[r2SCAN+rVV10] BaCaPt [P4/nmm], (1 0 0)-oriented surface, film 7.1 angstroms in thickness: γ_surf = 0.6 J/m^2